Calculated properties

r2SCAN run on Cu grain-boundary diffusion in the Σ = 11 (332)[1-10] symmetric tilt GB of FCC Al (remark: this method missed its lab check) finished: sum of migration energy along [1-10] and any defect formation energy = 0.66 eV, sum of migration energy along [11-3] and any defect formation energy = 1.54 eV
r2SCAN+rVV10 run on amorphous phase of TiSi2O6, one Cl2 molecule, at one cell's lowest site, centred 3.06 Å from the nearest atom of the undisturbed glass, closest contact Cl to O 2.50 Å, at rest (remark: a learned potential made the glass; for the intact gas, which may also react with the glass) finished: harmonic wavenumber ν̃ of the highest-frequency guest mode in a rigid glass matrix = 540 1/cm, guest harm. vib. freq. (2nd highest, glass fixed) = 150 1/cm, 3rd highest harmonic vibrational wavenumber of the guest in the rigid glass = 140 1/cm, 4th highest guest harmonic frequency in the frozen-host approximation = 100 1/cm, 5th highest guest harmonic frequency in the frozen-host approximation = 90 1/cm, 6th highest guest harmonic frequency in the frozen-host approximation = 60 1/cm